compound	space group	system	functional	remark	energy of formation [eV]
TaZrSi	P4/nmm	neutral point defect B_i, 24-site supercell, all Δμ = 0 relative to the elemental phases	rev-vdW-DF2	doubtful: it includes the strain energy of another functional's geometry	0.98
AlAg3Au4	P4/mmm	neutral point defect Ag_Au (13-fold site), 32-site supercell, all Δμ = 0 relative to the elemental phases	r2SCAN	-	0.33
PdRhLaSbAs	P4/nmm	neutral point defect C_i, 30-site supercell, all Δμ = 0 relative to the elemental phases	HSE06	doubtful: it includes the strain energy of another functional's geometry	3.39
GaLiO2	I-42d	neutral point defect V_Li, 32-site supercell, all Δμ = 0 relative to the elemental phases	LDA	doubtful: it includes the strain energy of another functional's geometry	5.72
AlCrF6	R-3	neutral point defect V_Al, 32-site supercell, all Δμ = 0 relative to the elemental phases	HSE06	doubtful: it includes the strain energy of another functional's geometry	14.26
HCrO2	Cc	neutral O vacancy (site 1 of 2), 32-atom cell, from the pure elements	HSE06	doubtful: it includes the strain energy of another functional's geometry	4.35
Ru3TiP2	Pmc21	neutral point defect Ru_P (next to 8 Ru and 1 Ti), 24-site supercell, all Δμ = 0 relative to the elemental phases	vdW-DF3-opt1	doubtful: it includes the strain energy of another functional's geometry	3.37
CaPdNi3B	P6/mmm	neutral Pd vacancy, 36-atom cell, from the pure elements	rev-vdW-DF2	doubtful: it includes the strain energy of another functional's geometry	1.56
TaZrHfS6	P312	neutral point defect Hf_i, 27-site supercell, all Δμ = 0 relative to the elemental phases	rVV10	-	-1.61
Ag5Se	P-62m	neutral point defect V_Ag (next to 9 Ag and 3 Se), 36-atom simulation cell, Ag-rich chemical potentials	LDA	doubtful: it includes the strain energy of another functional's geometry	0.59
LaAuO3	P21/m	neutral La-on-Au antisite, 30-atom cell, from the pure elements	HSE06	-	-6.73
AgCs2Cl7	C2/m	neutral point defect V_Cl (4-fold site), 30-site supercell, all Δμ = 0 relative to the elemental phases	HSE06	doubtful: it includes the strain energy of another functional's geometry	0.70
Y5SiSe4	I4/m	neutral point defect V_Y (next to 5 Se and 1 Si), 30-site supercell, all Δμ = 0 relative to the elemental phases	r2SCAN	-	1.74
Ir2MnHf3	P4/mmm	neutral point defect B_i, 24-site supercell, all Δμ = 0 relative to the elemental phases	HSE06	doubtful: it includes the strain energy of another functional's geometry	1.31
PdRh3Sr2Ge4	P-4m2	neutral point defect V_Rh (5-fold site), 30-site supercell, all Δμ = 0 relative to the elemental phases	HSE06	doubtful: it includes the strain energy of another functional's geometry	1.78
Zn3Cd2STe4	Cm	neutral point defect V_S, 40-site supercell, all Δμ = 0 relative to the elemental phases	PET-OMAD-S (machine-learned potential)	-	2.35